Simulation summary

Compound; Symmetry; System; Method; Remark; Result
Na2Ca2Ta3O10; I4/mmm; r2SCAN structure; LAK; -; "Sharvin conductance per unit area through the (001) plane 0.00135 ×10¹⁵ S/m²; Sharvin conductance per unit area through the (100) plane 0.189 ×10¹⁵ S/m²; Sharvin conductance per unit area through the (110) plane 0.193 ×10¹⁵ S/m²; Sharvin conductance per unit area through the (101) plane 0.187 ×10¹⁵ S/m²; Sharvin conductance per unit area through the (111) plane 0.192 ×10¹⁵ S/m²"
fluorite-type PtGa2; Fm-3m; -; HSE06 hybrid DFT; not checked against measurements; "Sharvin conductance per unit area through the (001) plane 0.942 ×10¹⁵ S/m²; Sharvin conductance per unit area through the (110) plane 0.895 ×10¹⁵ S/m²; Sharvin conductance per unit area through the (111) plane 0.941 ×10¹⁵ S/m²; average Sharvin conductance per unit area over all plane orientations 0.925 ×10¹⁵ S/m²"
Ta3AlC2 MAX phase; -; -; LAK; not checked against measurements; "Sharvin conductance per unit area through the (0001) plane 0.0720 ×10¹⁵ S/m²; Sharvin conductance per unit area through the (10-10) plane 0.0892 ×10¹⁵ S/m²; Sharvin conductance per unit area through the (11-20) plane 0.0903 ×10¹⁵ S/m²; Sharvin conductance per unit area through the (10-11) plane 0.0890 ×10¹⁵ S/m²; average Sharvin conductance per unit area over all plane orientations 0.0854 ×10¹⁵ S/m²"
NaAuIn2; Cmcm; r2SCAN structure, axes a < c < b; r2SCAN + SOC; -; "Sharvin conductance per unit area through the (001) plane 0.429 ×10¹⁵ S/m²; Sharvin conductance per unit area through the (100) plane 0.443 ×10¹⁵ S/m²; Sharvin conductance per unit area through the (010) plane 0.285 ×10¹⁵ S/m²; Sharvin conductance per unit area through the (110) plane 0.417 ×10¹⁵ S/m²; Sharvin conductance per unit area through the (101) plane 0.428 ×10¹⁵ S/m²; Sharvin conductance per unit area through the (011) plane 0.383 ×10¹⁵ S/m²"
Li2Ca2Ta3O10; I4/mmm; r2SCAN structure; r2SCAN meta-GGA; -; "Sharvin conductance per unit area through the (001) plane 0.0139 ×10¹⁵ S/m²; Sharvin conductance per unit area through the (100) plane 0.219 ×10¹⁵ S/m²; Sharvin conductance per unit area through the (110) plane 0.216 ×10¹⁵ S/m²; Sharvin conductance per unit area through the (101) plane 0.216 ×10¹⁵ S/m²; Sharvin conductance per unit area through the (111) plane 0.215 ×10¹⁵ S/m²"
Ni6Si2B; P-62m; r2SCAN structure; LAK; -; "Sharvin conductance per unit area through the (0001) plane 0.853 ×10¹⁵ S/m²; Sharvin conductance per unit area through the (10-10) plane 0.520 ×10¹⁵ S/m²; Sharvin conductance per unit area through the (11-20) plane 0.537 ×10¹⁵ S/m²; Sharvin conductance per unit area through the (10-11) plane 0.785 ×10¹⁵ S/m²"
Pd3B; Pnma; r2SCAN structure, axes c < a < b; r2SCAN meta-GGA; -; "Sharvin conductance per unit area through the (001) plane 0.613 ×10¹⁵ S/m²; Sharvin conductance per unit area through the (100) plane 0.451 ×10¹⁵ S/m²; Sharvin conductance per unit area through the (010) plane 0.607 ×10¹⁵ S/m²; Sharvin conductance per unit area through the (110) plane 0.526 ×10¹⁵ S/m²; Sharvin conductance per unit area through the (101) plane 0.560 ×10¹⁵ S/m²; Sharvin conductance per unit area through the (011) plane 0.630 ×10¹⁵ S/m²"
CaAuIn; Pnma; r2SCAN structure, axes b < a < c; LAK; -; Sharvin conductance per unit area through the (111) plane 0.359 ×10¹⁵ S/m²
LaMg2Pd; Cmcm; r2SCAN structure, axes a < c < b; HSE06 hybrid DFT; -; "Sharvin conductance per unit area through the (001) plane 0.332 ×10¹⁵ S/m²; Sharvin conductance per unit area through the (100) plane 0.439 ×10¹⁵ S/m²; Sharvin conductance per unit area through the (010) plane 0.210 ×10¹⁵ S/m²; Sharvin conductance per unit area through the (110) plane 0.416 ×10¹⁵ S/m²; Sharvin conductance per unit area through the (101) plane 0.421 ×10¹⁵ S/m²; Sharvin conductance per unit area through the (011) plane 0.301 ×10¹⁵ S/m²"
B2 IrAl; -; r2SCAN structure; r2SCAN + SOC; -; "Sharvin conductance per unit area through the (001) plane 0.306 ×10¹⁵ S/m²; Sharvin conductance per unit area through the (110) plane 0.291 ×10¹⁵ S/m²; Sharvin conductance per unit area through the (111) plane 0.293 ×10¹⁵ S/m²"
anti-CdI2-type Ag2F; -; r2SCAN structure; DFT (PBEsol); -; "Sharvin conductance per unit area through the (0001) plane 0.190 ×10¹⁵ S/m²; Sharvin conductance per unit area through the (10-10) plane 0.387 ×10¹⁵ S/m²; Sharvin conductance per unit area through the (11-20) plane 0.395 ×10¹⁵ S/m²; Sharvin conductance per unit area through the (10-11) plane 0.366 ×10¹⁵ S/m²"
Pt5CdP; P4/mmm; r2SCAN structure; DFT (PBEsol); -; "Sharvin conductance per unit area through the (001) plane 0.465 ×10¹⁵ S/m²; Sharvin conductance per unit area through the (100) plane 0.476 ×10¹⁵ S/m²; Sharvin conductance per unit area through the (110) plane 0.476 ×10¹⁵ S/m²; Sharvin conductance per unit area through the (101) plane 0.492 ×10¹⁵ S/m²; Sharvin conductance per unit area through the (111) plane 0.492 ×10¹⁵ S/m²"
NbAu2; P6/mmm; -; LAK; "not checked against measurements; the lattice has imaginary phonons at 295 K in one or more functionals"; "Sharvin conductance per unit area through the (0001) plane 0.599 ×10¹⁵ S/m²; Sharvin conductance per unit area through the (10-10) plane 0.262 ×10¹⁵ S/m²; Sharvin conductance per unit area through the (11-20) plane 0.268 ×10¹⁵ S/m²; Sharvin conductance per unit area through the (10-11) plane 0.548 ×10¹⁵ S/m²; average Sharvin conductance per unit area over all plane orientations 0.430 ×10¹⁵ S/m²"
Li2PdIn; F-43m; -; HSE06 hybrid DFT; not checked against measurements; "Sharvin conductance per unit area through the (001) plane 0.857 ×10¹⁵ S/m²; Sharvin conductance per unit area through the (110) plane 0.818 ×10¹⁵ S/m²; Sharvin conductance per unit area through the (111) plane 0.844 ×10¹⁵ S/m²; average Sharvin conductance per unit area over all plane orientations 0.839 ×10¹⁵ S/m²"
HfNi2Si2; I4/mmm; -; r2SCAN meta-GGA; not checked against measurements; "Sharvin conductance per unit area through the (001) plane 0.915 ×10¹⁵ S/m²; Sharvin conductance per unit area through the (100) plane 0.695 ×10¹⁵ S/m²; Sharvin conductance per unit area through the (110) plane 0.663 ×10¹⁵ S/m²; Sharvin conductance per unit area through the (101) plane 0.742 ×10¹⁵ S/m²; Sharvin conductance per unit area through the (111) plane 0.675 ×10¹⁵ S/m²; average Sharvin conductance per unit area over all plane orientations 0.772 ×10¹⁵ S/m²"
LiGa; Fd-3m; r2SCAN structure; HSE06 hybrid DFT; -; "Sharvin conductance per unit area through the (001) plane 0.0890 ×10¹⁵ S/m²; Sharvin conductance per unit area through the (110) plane 0.0883 ×10¹⁵ S/m²; Sharvin conductance per unit area through the (111) plane 0.0867 ×10¹⁵ S/m²"
LiSrGe2; Pnma; r2SCAN structure, axes b < a < c; r2SCAN + SOC; -; Sharvin conductance per unit area through the (111) plane 0.271 ×10¹⁵ S/m²
hcp Pb; P63/mmc; r2SCAN structure; r2SCAN + SOC; -; "Sharvin conductance per unit area through the (0001) plane 0.772 ×10¹⁵ S/m²; Sharvin conductance per unit area through the (10-10) plane 0.786 ×10¹⁵ S/m²; Sharvin conductance per unit area through the (11-20) plane 0.762 ×10¹⁵ S/m²; Sharvin conductance per unit area through the (10-11) plane 0.829 ×10¹⁵ S/m²"
LaPd2Ga; Pnma; r2SCAN structure, axes c < b < a; LAK; -; Sharvin conductance per unit area through the (111) plane 0.320 ×10¹⁵ S/m²
ZrRhGe; Pnma; r2SCAN structure, axes b < a < c; HSE06 hybrid DFT; -; "Sharvin conductance per unit area through the (001) plane 0.456 ×10¹⁵ S/m²; Sharvin conductance per unit area through the (100) plane 0.350 ×10¹⁵ S/m²; Sharvin conductance per unit area through the (010) plane 0.451 ×10¹⁵ S/m²; Sharvin conductance per unit area through the (110) plane 0.431 ×10¹⁵ S/m²; Sharvin conductance per unit area through the (101) plane 0.410 ×10¹⁵ S/m²; Sharvin conductance per unit area through the (011) plane 0.473 ×10¹⁵ S/m²"
Ag3Sb; Pmmn; r2SCAN structure, axes a < c < b; DFT (PBEsol); -; "Sharvin conductance per unit area through the (001) plane 0.286 ×10¹⁵ S/m²; Sharvin conductance per unit area through the (100) plane 0.352 ×10¹⁵ S/m²; Sharvin conductance per unit area through the (010) plane 0.343 ×10¹⁵ S/m²; Sharvin conductance per unit area through the (110) plane 0.349 ×10¹⁵ S/m²; Sharvin conductance per unit area through the (101) plane 0.335 ×10¹⁵ S/m²; Sharvin conductance per unit area through the (011) plane 0.320 ×10¹⁵ S/m²"
L1₁-ordered PtCu; -; -; LAK; not checked against measurements; "Sharvin conductance per unit area through the (0001) plane 0.496 ×10¹⁵ S/m²; Sharvin conductance per unit area through the (10-10) plane 1.00 ×10¹⁵ S/m²; Sharvin conductance per unit area through the (11-20) plane 1.04 ×10¹⁵ S/m²; Sharvin conductance per unit area through the (10-11) plane 1.01 ×10¹⁵ S/m²; average Sharvin conductance per unit area over all plane orientations 0.905 ×10¹⁵ S/m²"
Nb5Si3B; P6_3/mcm; r2SCAN structure; r2SCAN + SOC; -; "Sharvin conductance per unit area through the (0001) plane 0.478 ×10¹⁵ S/m²; Sharvin conductance per unit area through the (10-10) plane 0.421 ×10¹⁵ S/m²; Sharvin conductance per unit area through the (11-20) plane 0.421 ×10¹⁵ S/m²; Sharvin conductance per unit area through the (10-11) plane 0.456 ×10¹⁵ S/m²"
YIr4B4; P4_2/n; r2SCAN structure; r2SCAN meta-GGA; -; "Sharvin conductance per unit area through the (001) plane 0.372 ×10¹⁵ S/m²; Sharvin conductance per unit area through the (100) plane 0.172 ×10¹⁵ S/m²; Sharvin conductance per unit area through the (110) plane 0.176 ×10¹⁵ S/m²; Sharvin conductance per unit area through the (101) plane 0.342 ×10¹⁵ S/m²; Sharvin conductance per unit area through the (111) plane 0.319 ×10¹⁵ S/m²"